When Y2ZnIn (110) (Fm-3m) (7.7-Å-thick slab) is calculated with TM (remark: doubtful: it includes the strain energy of another functional's geometry), the surface energy γ is 1.24 J/m². We ran DFT-LDA on the neutral S_Sn defect (next to 3 S) in Sn2SSe (R3m) (pure-element reservoirs, 28-atom supercell) (remark: doubtful: it includes the strain energy of another functional's geometry) and found that its energy of formation is 0.99 eV. When Pt substituting for Cu (site 3 of 3) in Y2Cu4SnGe3 (C222) (1 in 12) is calculated with GGA-PBEsol, the ΔE_sub is -1.03 eV. When Y2Rh2Zn (100) (C2/c) (9.5-Å-thick slab) is calculated with r²SCAN, the surface energy γ is 1.40 J/m². When the In_Pb defect in beta-LiPb (Pm-3m) (on 1 of 16 sublattice sites) is calculated with GGA-PBEsol, the ΔE_sub is 0.07 eV. We ran GGA-PBEsol on BaPdGe (001) (P213) (10.1-Å-thick slab) and found that its electronic DOS in a window of about ±0.2 eV centered on the Fermi energy is 0.635 states/eV per atom. When the neutral O_i defect in Zr8C4O (P-4m2) (pure-element reservoirs, 26-atom supercell) is calculated with r2SCAN+rVV10, the energy of formation is -5.99 eV. When a neutral I vacancy in CaI2 (R-3m) (36-atom cell, I-rich) is calculated with HSE06+D3(BJ) (remark: doubtful: it includes the strain energy of another functional's geometry), the energy of formation is 4.39 eV. When Cu4Si (110) (I4/m) (4.0-Å-thick slab) is calculated with r²SCAN, the work function φ is 4.23 eV. We ran GGA-PBEsol on a neutral Pt-on-Co antisite in Co2PtNi (I4/mmm) (36-atom cell, from the pure elements) and found that its energy of formation is 0.07 eV. When Zr4O4Te3S (I4mm) is calculated with TASK (remark: doubtful), the harmonic average of the effective mass of holes over crystal directions is 0.397 m0. We ran HSE on NaCuBrI (11-20) (P3m1) (4.3-Å-thick slab) and found that its calculated band-gap energy is 3.75 eV. We ran HSE on the Br_O defect (site 4 of 5) in alpha-strontium metasilicate (C2/c) (on 1 of 18 sublattice sites) and found that its calculated max. energy gap near E_F is 3.322 eV, its calculated E_LUMO − E_HOMO is 1.937 eV, its total magnetic moment per cell is 1 μB and its highest spin magnetic moment among all atomic sites is 0.124 μB. When the neutral V_Si defect (site 3 of 3) in Ti4Si3Ge (P2/m) (32 atoms/cell) is calculated with GGA-PBEsol, the electronic DOS in a window of about ±0.4 eV centered on the Fermi energy is 0.669 states/eV per atom. We ran GGA-PBEsol on the (100) surface of Hf2PdCu2 (P4/mbm) (10.2 Å film) and found that its electronic DOS in a window of about ±0.2 eV centered on the Fermi energy is 0.792 states/eV per atom. When Ge5Si (10-10) (P-62m) (H-capped slab of thickness 11.9 Å) is calculated with SCAN, the VBM depth below vacuum is 4.53 eV. When Mn2FeGe (110) (F-43m) (6.0-Å-thick slab) is calculated with r²SCAN (remark: doubtful), the surface energy γ is 1.32 J/m². We ran mTASK on Cs2InCl5 (I4mm) and found that its calculated max. energy gap near E_F is 5.451 eV and its calculated E_LUMO − E_HOMO is 5.451 eV. We ran r2SCAN+rVV10 on the neutral Ni_V defect in VNi (P4/nmm) (32 atoms/cell) and found that its electronic DOS in a window of about ±0.4 eV centered on the Fermi energy is 0.881 states/eV per atom, its spin polarization near E_F is -1.14 %, its total magnetic moment per cell is 3.025 μB and its highest spin magnetic moment among all atomic sites is 0.782 μB. When a neutral Ir vacancy (site 1 of 2) in Ir (C2/m) (27-atom cell) is calculated with HSE, the electronic DOS in a window of about ±0.4 eV centered on the Fermi energy is 0.809 states/eV per atom. When the neutral V_Ag defect in SrY2Ag2Al7 (C2/m) (36 atoms/cell) is calculated with r2SCAN+SOC, the electronic DOS in a window of about ±0.4 eV centered on the Fermi energy is 0.408 states/eV per atom. We ran r²SCAN on the Bi_Zr defect in a sheet of HfZrS2Se2 (doped with 16.7% bismuth) and found that its vertical distance between the top and bottom atoms is 3.266 angstrom, its average distance from the impurity site to the 6 nearest atoms is 2.823 angstrom and its relative change in area per atom is 0.979 %. We ran HSE on NaBeP (P4/nmm) and found that its volume per atom is 15.7 A^3/atom. When the H_O defect (site 1 of 4) in La3GaO6 (Cmc21) (on 1 of 24 sublattice sites) is calculated with GGA-PBEsol, the total magnetic moment per cell is 1 μB and the highest spin magnetic moment among all atomic sites is 0.070 μB.